CuAl [C2/m], (110) surface, outer planes as cut: Al/Al/Al/Cu at depths of 0.0/0.5/0.9/1.4 Å, axes: 12.1 × 4.1 × 6.9 Å
functional: optB88-vdW//rev-vdW-DF2
remark: not checked against measurements; the surface reconstructs far from this termination
surface energy per unit area (at mid-range chemical potentials): 1.32 J m-2

gaseous [MnBr2]2
functional: PBE0-D3(BJ)
remark: a ground state's spin is unsure
molecular dipole: 0.00 D
HOMO energy, E_HOMO: -7.87 eV
calculated E_gap (HOMO-LUMO): 5.33 eV
ZPVE: 10.4 kJ mol⁻¹
standard molar entropy S°_m(298 K): 457 J/(mol K)
harmonic ν̃ of the most intense IR band: 327 1/cm

fcc Rh Σ11(113)[1-10] STGB
functional: GGA-PBEsol
remark: not checked against measurements
work of separation into two free surfaces: 5.26 J m-2

amorphous SiO2 bearing 4.1 OH groups per square nanometer, surface O atom (bonded to H and Si, and to Al of the adsorbate; donating an H bond to O; 1.3 Å below the adsorbate-free surface's top heavy atom) beside intact adsorbed AlEt3, coverage 0.69 per nm²
functional: HSE06 ΔSCF on r²SCAN+rVV10 geometries
remark: its lab check passed, but had no case like this; one small patch, and a learned potential made the glass; the surface is metastable, as it has a lower form; at best metastable, as a reacted form is lower
BE(O 1s) relative to E_vac of the surface prior to adsorption (single-line experimental calibration): 539.34 eV
O 1s core-level shift with respect to the substrate line: 1.17 eV

CH3NC(CH3)NCH adsorbed on Ru(0001)
functional: rev-vdW-DF2
net charge of the adsorbed species by Bader analysis: -0.56 e
ΔΦ upon adsorption (1 adsorbate per 1.02 nm²): -1.45 eV
highest harmonic wavenumber of the adsorbate: 3060 1/cm

BaNi2Si2 [Cmcm], r2SCAN structure, axes b < a < c
functional: HSE06 + Boltzmann transport with a constant relaxation time
remark: the same calculation in r2SCAN missed its lab check on Hall coefficients for a constant mean free path; the mean Hall coefficient's sign depends on the scattering that is assumed
295 K ordinary Hall coeff. (low field, B along a, − for electrons, + for holes): 1.83 ×10⁻¹⁰ m³/C
weak-field ordinary Hall coefficient at 295 K with the magnetic field along the b axis: 7.80 ×10⁻¹⁰ m³/C
low-field ordinary Hall coefficient RH at 295 K for B ∥ c: -4.94 ×10⁻¹⁰ m³/C
directionally averaged low-field Hall coefficient R0 at T = 295 K: 1.56 ×10⁻¹⁰ m³/C

Ru single atom on pristine 1T-phase PtS2 monolayer, free-standing
functional: rev-vdW-DF2 on r²SCAN+rVV10 geometries
remark: not checked against measurements; may not be converged; a trap on the path costs more to leave; assumes that the spin changes freely
barrier to cross the sheet from its landing position: 1.01 eV

Ti at the grain boundary of a Σ3 (112)[1-10] symmetric tilt bicrystal of fcc Cu, 1.6 solute atoms per nm²
functional: GGA-PBEsol
remark: the same calculation in r2SCAN missed its lab check
segregation energy at the most stable site, relative to the most stable site in bulk Cu (negative = bound): -0.18 eV

AuCu3-type MgPd3, averaged over orientations, single crystal with fully diffuse surfaces
functional: PBEsol + a Boltzmann size-effect model
remark: not checked against measurements; its bulk resistivity comes from a calculation that missed its lab check
ρ(295 K) of a square wire, w = h = 5 nm: 26.5 micro-ohm cm
ρ(295 K) of a square wire, w = h = 10 nm: 18.1 micro-ohm cm
ρ(295 K) of a square wire, w = h = 20 nm: 13.6 micro-ohm cm
ρ(295 K) of a square wire, w = h = 50 nm: 10.8 micro-ohm cm

gas-phase RuOF fragmenting into RuO and atomic fluorine
functional: PBE0-D3(BJ)//ωB97X-D3(BJ)
remark: not checked against measurements; a ground state's spin is unsure
D_0: 4.41 eV

zincite (ZnO), P_O, charge 0, spin 1/2, about C1 symmetry, nucleus: O with 4 Zn at 1.96 to 1.99 Å, 3.29 Å from the atom with the most spin
functional: r²SCAN on HSE06 geometries
remark: in a test radical the isotropic part was over 25% off the all-electron value
a_iso(¹⁷O): -12.7 MHz
¹⁷O anisotropic HFCC A_aniso (A∥ = A_iso + 2A_aniso): -5.83 MHz

hydroxylated α-Al2O3(0001), with 15.3 bridging OH per nm², reaction (O)2AlEt* + H2O → (O)2Al(OH)* + C2H6 (co-reactant's ligand exchange; following O-H* + AlEt3 → O-AlEt2* + C2H6 and then O-H* + O-AlEt2* → (O)2AlEt* + C2H6; the grafted Al is bonded to one Al, two O and one OH of the surface), 1.37 nm² cell
functional: r²SCAN+rVV10
remark: the saddle covers only a later part of the step
TS distance between the Al and O atoms that become bonded: 1.73 Å
TS distance between the H and O atoms that become bonded: 0.99 Å
TS distance between the H and C atoms that become bonded: 1.45 Å
transition-state interatomic distance of the O–H bond broken in the reaction, smaller of two values: 1.18 Å
TS bond length of the longer of the two O–H bonds that are cleaved: 4.89 Å
TS bond length of the Al–C bond that is cleaved: 2.12 Å

zinc-blende GaAs [F-43m], interstitial C, charge 0, spin 1, about Cs symmetry, nucleus: As with 4 Ga at 2.42 to 2.46 Å, 4.92 Å from the atom with the most spin, mean of 2 alike
functional: r²SCAN on HSE06 geometries
remark: the isotropic part lacks core polarization; in a test radical the isotropic part was over 25% off the all-electron value
Fermi contact hyperfine constant of ⁷⁵As: 34.7 MHz
axial component T of the As-75 hyperfine tensor (A∥ = a_iso + 2T): 5.34 MHz

amorphous In-Ga oxide (In:Ga = 1:5), Ga atom (bonded to 5 O; 4.00 Å from the defect) at an O vacancy holding one H (charge -1; as H on metal; the missing O was bonded to 3 Ga; nearest metals Ga at 1.6 Å, In at 1.8 Å, Ga at 2.1 Å, Ga at 3.1 Å and Ga at 3.4 Å)
functional: LAK on r²SCAN geometries
remark: such values missed their lab check; a learned potential made the glass; metals trap two of the electrons, and in HSE06 such forms are almost never as stable as charge +1; the sign means little, as η is near 1
⁷¹Ga C_Q: -12.4 MHz

freestanding ZrO2 membrane with (210) faces and 3 cation layers, derived from the antipolar orthorhombic Pbca polymorph, indexed on a 10.1 × 5.3 × 5.1 Å cell, bare
functional: one-shot HSE06 on r²SCAN+rVV10 orbitals and geometries
remark: not checked against measurements; it may have no barrier to the lower form; only metastable; the k-mesh can miss a band edge
E_vac − E_CBM(bulk) at the surface with the higher vacuum level: 1.45 eV
EA (bulk band edge, lower-vacuum-level surface): 1.19 eV

aqueous cleavage of the Si-O bond of Si(OH)3-OAl(OH)3⁻ (a cluster model of a silicate of Al) by HF with H3O⁺, 3 further explicit waters, etchant at 1 mol/L, its parts already together, associative path
functional: r²SCAN-D4/SMD//B3LYP-D4
remark: this method missed its lab check; includes the metal's uptake of water; the metal may hold too few waters; forms with a further bridge, which can be much lower, were left out
Gibbs free energy of the fourth intermediate (adduct) relative to the separated reactants at 25 °C: -20.7 kJ mol⁻¹
Gibbs free energy of the fifth transition state (Si–O bond cleavage) relative to the separated reactants at 25 °C: -12.3 kJ mol⁻¹
relative free energy of the product complex (PC) at 25 °C, with the sum of the isolated reactants set to zero: -36.4 kJ mol⁻¹

the reaction CH2C(CH)N* → CH2CCH* + N* on Al-terminated θ-CuAl2(001)
functional: harmonic transition-state theory on r²SCAN+rVV10//rev-vdW-DF2
remark: the same calculation in rev-vdW-DF2 missed its lab check on barriers; the surface itself rearranges
log10 of the forward rate coefficient in s⁻¹ at 200 °C: -1.6
log10 of the forward rate coefficient in s⁻¹ at 300 °C: 1.1
log10 of the forward rate coefficient in s⁻¹ at 400 °C: 3.0

bare TiN(100), RuO4 adsorbed on a full inhibitor layer of butylamine (bound by BuNH2 → C4H10N* + ½ H2; 5.6 per nm²), less one molecule per cell,, 1.78 nm² cell
functional: rev-vdW-DF2//r²SCAN+rVV10
remark: not checked against measurements; the adsorbed precursor has a lower state, perhaps behind a barrier
energy change on adsorption of the intact molecule (negative if bound): -2.63 eV

CCN_ad → C2_ad + N_ad on δ-Ni2Si (100) (Ni-terminated, axes b < a < c)
functional: r²SCAN+rVV10//rev-vdW-DF2
remark: not checked against measurements
ΔrE for separately adsorbed species: -0.02 eV

Ta3 cluster adsorbed on monolayer WS2, lowest form found, unreacted with the surface
functional: GGA-PBEsol
remark: the same calculation in r2SCAN+rVV10 missed its lab check; a much lower form may have been missed; rests on an intact structure that is metastable against reacting with the surface
dissociation energy for loss of one atom as an isolated adatom: 5.18 eV

acid dissociation [PdCl(H2O)3]⁺ ⇌ [PdCl(OH)(H2O)2] + H⁺ in water
functional: ωB97M-V/SMD//B3LYP-D4 with no outer waters and a literature proton hydration energy
remark: this method missed its lab check; the method's mean absolute error on like measurements is 4.1 log units
acidity constant pK_a at 25 °C: 0.1
standard Gibbs free energy of reaction at 25 °C: 0.8 kJ mol⁻¹

aqueous equilibrium [WO4]²⁻ + H3PO4 + H2O ⇌ [WO2(HPO4)(OH)2(H2O)]²⁻, ligand, in any protonation state: phosphate
functional: LC-ωPBE-D3(BJ)/SMD//B3LYP-D4 with no outer waters
remark: not checked against measurements, and ωB97M-V/SMD's mean absolute error on binding constants is 8.1 log units
decimal logarithm of the equilibrium constant K at 25 °C: 9.6

amorphous phase of In-Ga-Zn-O with 5:1:3 cation stoichiometry, O atom (bonded to 4 In; 2.78 Å from the defect) at interstitial H (charge -1; as a hydroxyl; nearest metals Ga at 2.4 Å, In at 2.4 Å, In at 2.7 Å, Ga at 2.9 Å and In at 2.9 Å)
functional: HSE06 on r²SCAN geometries
remark: such values missed their lab check; a learned potential made the glass; the structure isn't a minimum in HSE06; metals trap two of the electrons, and in HSE06 such forms are almost never as stable as charge +1; includes a lasting rearrangement of the glass
¹⁷O quadrupole coupling constant (C_Q): -1.63 MHz

cubic ScAl [Pm-3m, no. 221], oxygen trapped by the aluminum vacancy, O next to 1 Al and 4 Sc
functional: r²SCAN
net Bader charge of oxygen: -1.63 e
Bader atomic volume of oxygen: 13.2 Å³